Computed values

[r²SCAN+rVV10] C2Hf5N4V (P3m1, no. 156), neutral vacancy on the C sublattice (next to 3 Hf and 3 V), 48-atom cell (remark: doubtful: the cells may be in different spin or electronic states, so their differences needn't come from the stated change): DOS near EF (about ±0.4 eV) = 0.289 states/eV per atom
[GGA-PBEsol] AlHf3N2 (P63/mmc, no. 194), neutral Al-on-Hf antisite defect (6-fold site), 48-atom cell: DOS near EF (about ±0.4 eV) = 0.396 states/eV per atom
[DFT-LDA] InPb3Pd2 (Fmm2, no. 42): DOS near EF (about ±0.4 eV) = 0.401 states/eV per atom, ΔH_mix relative to PdIn2 (I4/mcm) and PdPb2 (I4/mcm) = 7.365 meV per atom
[r2SCAN meta-GGA] Ta3NbW4 (Pmmm): DOS near EF (about ±0.4 eV) = 0.736 states/eV per atom
[HSE06 hybrid DFT] Mo7V (R-3m, no. 166): DOS near EF (about ±0.4 eV) = 0.412 states/eV per atom
[MS-B86bl] Fe3V (Fmmm, no. 69) (remark: doubtful): DOS near EF (about ±0.4 eV) = 0.608 states/eV per atom, spin polarisation near the Fermi level = -41.76 %, maximum site-projected spin moment = 2.500 μB
[HISS] Ca2NiZn7 (C222, no. 21) (remark: doubtful): DOS near EF (about ±0.4 eV) = 0.324 states/eV per atom
[HSE12s] Ta3Re3S11Cl (P-1), far pair: DOS near EF (about ±0.4 eV) = 0.158 states/eV per atom
[OFR2] Y3Pd2In3 (P31m), neutral Y-on-In antisite, 24-atom cell: DOS near EF (about ±0.4 eV) = 0.591 states/eV per atom
[r2SCAN meta-GGA] Al4CoCuNi2 (P4mm, no. 99), neutral vacancy on the Ni sublattice (site 1 of 2), 32-atom cell: DOS near EF (about ±0.4 eV) = 0.320 states/eV per atom, spin polarisation near the Fermi level = 5.44 %, total spin magnetic moment of the cell = 2.322 μB, maximum site-projected spin moment = 0.849 μB
[r2SCAN meta-GGA] CsCl-type BeCu: DOS near EF (about ±0.4 eV) = 0.248 states/eV per atom
[HISS] InNb3 (Pm-3n, no. 223), substitutional W on the In site, 1 in 8: DOS near EF (about ±0.4 eV) = 0.865 states/eV per atom